First-principles data

TbBi2O4Cl (P4/mmm); HSE06; enthalpy of formation -2.06 eV/atom
stannous selenide (Pnma); r²SCAN+rVV10; ρ_calc 5.86 g cm⁻³; energy relative to competing phases 26 meV/atom; cohesive energy 3.54 eV/atom [expt.: SnSe (orthorhombic, Pnma): density 6.18 g/cm³]
Ba3AcAl8 (Pmma); r²SCAN; K0 42 GPa
Ba2Sr2HfZr3O12 (Pc); r²SCAN; magnetic moment 0.00 μB/atom
Li2BeGeTe4 (I-4); r²SCAN+rVV10; cell volume per atom 27.6 A^3/atom
NaSr3Fe8As8 (C2/m), (221) facet; r²SCAN; E_surf 0.65 J m-2
Al31Sn16BiTe16 (P2); HSEsol; magnetic moment 0.00 μB/atom
ordered LiGa0.5Al0.5O2 (R-3m); r²SCAN; cell volume per atom 8.4 A^3/atom
chalcopyrite BeSiN2 (I-42d); HSE06; calculated minimum direct band gap 4.87 eV; ρ_calc 3.27 g cm⁻³; energy relative to competing phases -137 meV/atom [expt.: BeSiN2 (wurtzite, P63mc): density 3.24 g/cm³ (calculated from lattice parameters, X-ray)]
LiMg2Al2PTe4 (P21), neutral Mg vacancy, Mg-rich; r²SCAN; energy of formation 3.94 eV
CaCu2HfO4 (Pnnm); r²SCAN; magnetic moment 0.00 μB/atom
Na2Tl5Ag3Mg2Hg2S14 (C222), point defect V_Tl^{0}; r²SCAN; change in net spin moment caused by a single vacancy 0.00 μ_B
LiGdAg2Ir2(SO4)6 (Cc); r²SCAN; cell volume per atom 12.4 A^3/atom
Ta3FeCo8 (C2/m); r²SCAN; site magnetic moment (max.) 2.37 μ_B; magnetization 0.53 T; spin polarization ratio at the Fermi energy (absolute value) 92 %; magnetic energy difference ΔE = E_other − EFM (lowest-energy other order) 13 meV per magnetic atom
Cu2BeSiSe2S2 (C2); HSE06; calculated minimum direct band gap 2.79 eV; calculated SOC-corrected band gap 2.77 eV; energy relative to competing phases 13 meV/atom
nickel(II) chromite (Imma); r²SCAN+U; overpotential for water oxidation to O₂ 0.91 V; reaction Gibbs energy ΔG of the OH-to-O step 0.95 eV; free energy of adsorption ΔG_ads of OH 0.58 eV
Li2Ba2AgAsTe2 (P-3m1); DD-RSH-CAM with spin-orbit coupling; calculated energy by which the lowest direct gap exceeds the band gap with the DD-RSH-CAM functional 0.10 eV
LaTh2GeSi4 (Amm2); HSE06; enthalpy of formation -0.72 eV/atom
HfAl8C7 (R3m); HSE06; calculated bandgap 0.00 eV
Hf8C3N2 (C2/m); r²SCAN; calculated bandgap 0.00 eV
NdTbGaAlO6 (P-1); r²SCAN (remark: 4f moments left out); magnetic moment 0.00 μB/atom
Al2Nb3SeI13 (P1); HSE06; calculated bandgap 1.30 eV
calcium magnesium dioxide (Pmmn); a fit to the RPA's screening (on r²SCAN's bands); range-separation parameter 1.44 Å⁻¹
Na2MgAl2SiO4(PO4)2 (I41/acd); HSE06; calculated minimum direct band gap 7.30 eV